Computed values

Crystal; Symmetry; Case; Method; Remark; Result; measured
Ga3TeSeS; -; sheet; HISS; -; "calculated max. energy gap near EF 2.596 eV; calculated HOMO-LUMO energy gap ΔEHL 2.596 eV"; -
Cd2PbTe3; Cm; neutral O_i, 36-atom cell; HSE06; -; "calculated max. energy gap near EF 1.502 eV; calculated HOMO-LUMO energy gap ΔEHL 1.502 eV"; -
Ag4Cu; Cmcm; (100) surface, 4.0 Å film; HSEsol; -; calculated band gap Eg 0.00 eV; -
Al2La3; P4/mbm; Sr_La (6-fold site), 1 in 18; HSE06; -; electronic density of states near the Fermi level (within about 0.4 eV) 0.902 states/eV per atom; -
AlGaBAs3 (100); Imm2; 11.3 Å film; r2SCAN; -; E_vac − E_CBM 4.67 eV; -
In2AgNaTe4; I-42m; -; HSE06; -; formation energy -0.54 eV per atom; -
Cu3Pt9B5; P-62m; neutral V_Cu, 34-atom cell; PBEsol; -; electronic density of states near the Fermi level (within about 0.4 eV) 0.268 states/eV per atom; -
AlIn5NP5; P1; C_N, 1 in 4; N12; doubtful: it includes the strain energy of another functional's geometry; substitutional energy 2.15 eV; -
Ga5In2P7; Cm; Cd_In (site 2 of 2), 1 in 4; r2SCAN; -; "unit-cell edge length a 13.09 Å; cell length b 3.898 Å; c-axis lattice parameter 11.94 Å; ⟨dNN⟩ (dopant site, 4-fold coordination) 2.538 Å; lattice volume change on a per-atom basis -0.331 %"; -
InSe3; P1; 2D sheet, 1 layer; HSE06+D3; -; calculated band gap Eg 1.88 eV; -
scheelite-type zirconium silicate; -; As_Si, 1 in 4; PBEsol; -; "calculated max. energy gap near EF 2.023 eV; calculated HOMO-LUMO energy gap ΔEHL 0.295 eV"; undoped ZrSiO4 (body-centred tetragonal, I41/amd): band gap 6.5 eV (approximate)
NbLaBa2O6; C2/m; -; PBEsol; -; "unit-cell edge length a 10.43 Å; cell length b 6.040 Å; c-axis lattice parameter 6.132 Å"; -
Ti4HfC2N3 (110); I4mm; 8.6 Å film; r2SCAN; -; electronic density of states near the Fermi level (within about 0.2 eV) 0.310 states/eV per atom; -
InMg7; Fm-3m; Ga_In, 1 in 8; optB88-vdW; doubtful; electronic density of states near the Fermi level (within about 0.4 eV) 0.388 states/eV per atom; -
InNi5P; P4/mmm; Ag_Ni (12-fold site), 1 in 20; PBEsol; -; substitutional energy 0.78 eV; -
ZrTi2SnS8; P2/m; neutral Sn interstitial, 24-atom cell, from the pure elements; MACE-MPA-0+D3(BJ) (machine-learned potential); -; ΔEf -0.20 eV; -
ZnCaBaP2 (100); Cmc2_1; 8.3 Å film; HSE06; -; surface energy γ 0.88 J m⁻²; -
Rb2ScAlF4Cl4; I4/mmm; -; r2SCAN+rVV10; doubtful: it includes the strain energy of another functional's geometry; formation energy -3.09 eV per atom; -
AlInLa14; P4/mmm; -; BEEF-vdW; -; electronic density of states near the Fermi level (within about 0.4 eV) 1.527 states/eV per atom; -
Sn2GeS3Se3; P3m1; -; HSE06+D3(BJ); -; "calculated max. energy gap near EF 0.948 eV; calculated HOMO-LUMO energy gap ΔEHL 0.948 eV"; -
Hg4PdZr3; I4/mmm; -; r2SCAN; -; Debye temperature from elastic constants 204.6 K; -
UYO4; I4_1/amd; -; optPBE-vdW; doubtful; "electronic density of states near the Fermi level (within about 0.4 eV) 0.738 states/eV per atom; spin polarization ratio near the Fermi energy 81.60 %"; -
cesium hexachlorocerate(IV); P-3m1; (0001)-oriented surface, 6.0 Å film; MACE-MPA-0+D3(BJ) (machine-learned potential); -; surface energy γ 0.16 J m⁻²; -
Ti5Zr2HfN8; R3m; -; r2SCAN; -; electronic density of states near the Fermi level (within about 0.4 eV) 0.392 states/eV per atom; -